Ru2NiPt8Au [Pmm2], superlattice, 1/1 stacking
functional: HSE06
remark: doubtful: it includes the strain energy of another functional's geometry
formation energy: -0.02 eV/atom